EAM (force field) run on Co2PtNi2 (R3m), +1.2% biaxial strain in the (0001) plane finished: strain energy = 3.265 meV per atom, ⟨σ∥⟩ (tension positive) = 3.575 GPa
DFT (LDA) run on SnPb3SeTe3 (P4/mmm, No. 123), uniaxial [110] strain of +0.5% finished: strain energy = 0.329 meV per atom, tension-positive uniaxial stress = 0.686 GPa
DFT (PBE) run on InSc2Y2N5 (I4/mmm, No. 139), (001) in-plane biaxial strain of +1% finished: strain energy = 2.631 meV per atom, ⟨σ∥⟩ (tension positive) = 3.260 GPa
MACE-MPA-0 (machine-learned potential) run on Ga2InScO6 (R3, No. 146), (0001) in-plane biaxial strain of +1.5% finished: strain energy = 5.439 meV per atom, ⟨σ∥⟩ (tension positive) = 5.083 GPa
MACE-MPA-0 (machine-learned potential) run on Ni6FeMn (P4/mmm, No. 123), (110) in-plane biaxial strain of +2.4% finished: strain energy = 14.87 meV per atom, ⟨σ∥⟩ (tension positive) = 8.536 GPa
PET-MAD-S 1.6 (machine-learned potential) run on ordered K0.5Na1.5Ga3 (I4mm, No. 107), (001) in-plane biaxial strain of -1.5% finished: strain energy = 3.099 meV per atom, ⟨σ∥⟩ (tension positive) = -1.401 GPa
MACE-MPA-0 (machine-learned potential) run on Ge2Si3O10 (C2), -0.5% biaxial strain in the (001) plane finished: strain energy = 0.279 meV per atom, ⟨σ∥⟩ (tension positive) = -0.404 GPa
DFT (LDA) run on ZnMgPI, nanosheet, uniaxially strained in-plane by +2%, normal to a shortest lattice vector finished: strain energy = 2.472 meV per atom, uniaxial stress (tension positive) = 1.183 N/m
DFT (PBE) run on AgNaK4Cl6 (Cmmm, No. 65), applied [010]–[001] shear of +2.25% finished: strain energy = 0.326 meV per atom, σ_shear = 0.160 GPa
DFT (PBE) run on ordered NiGe0.5Si0.5 (Pmc2_1, No. 26), uniaxial [100] strain of -3.6% (remark: doubtful: it includes the strain energy of another functional's geometry) finished: strain energy = 4.256 meV per atom
PET-OMat-S (machine-learned potential) run on Fe2In2CSe (P4mm, No. 99), (001) in-plane biaxial strain of +0.8% finished: strain energy = 1.108 meV per atom, ⟨σ∥⟩ (tension positive) = 1.171 GPa
PET-MAD-S 1.6 (machine-learned potential) run on Y2AuCuSb4 (P-4m2), +1% biaxial strain in the (001) plane finished: strain energy = 1.211 meV per atom, ⟨σ∥⟩ (tension positive) = 0.820 GPa
r²SCAN+D3(BJ) run on Sb2SeTe2 (R3m), -1% uniaxial strain along [11-20] finished: strain energy = 0.585 meV per atom, tension-positive uniaxial stress = -0.611 GPa
DFT (LDA) run on perovskite MgGeO3 (Pnma), +1% biaxial strain in the (001) plane, other dimensions held finished: strain energy = 2.885 meV per atom, ⟨σ∥⟩ (tension positive) = 5.009 GPa
rev-vdW-DF2 run on D019 Ti3Ga (P63/mmc), +0.75% uniaxial strain along [11-20] finished: strain energy = 0.156 meV per atom, tension-positive uniaxial stress = 0.693 GPa
PET-OMat-S (machine-learned potential) run on quartz (SiO2) (P3_221, No. 154), (0001) in-plane biaxial strain of -0.5% finished: strain energy = 0.209 meV per atom, ⟨σ∥⟩ (tension positive) = -0.484 GPa